Within r²SCAN, Rb2Cu2CrS4 (P4_2/mcm) is found to have an effective density of states for holes at T = 300 K of 2.1e+19 cm⁻³, an energy separation to the next valence band of the same spin of 0.00 eV and an energy distance to the opposite-spin VBM of 0.54 eV.

Within r²SCAN, PbEuZr2O6 (Imm2) is found to have an effective density of states for holes at T = 300 K of 2.5e+21 cm⁻³ and an energy separation to the next valence band of the same spin of 0.00 eV.

Within r²SCAN+U, Ni2Co3Te3O16 (Cm) is found to have an effective density of states for holes at T = 300 K of 6.8e+20 cm⁻³, an energy separation to the next valence band of the same spin of 0.12 eV and an energy distance to the opposite-spin VBM of 0.11 eV.

Cs5FeO4 (P2_1/c) was studied in r²SCAN+U+rVV10, where its effective density of states for holes at T = 300 K equals 7.5e+20 cm⁻³, its energy separation to the next valence band of the same spin equals 0.00 eV and its energy distance to the opposite-spin VBM equals 0.05 eV.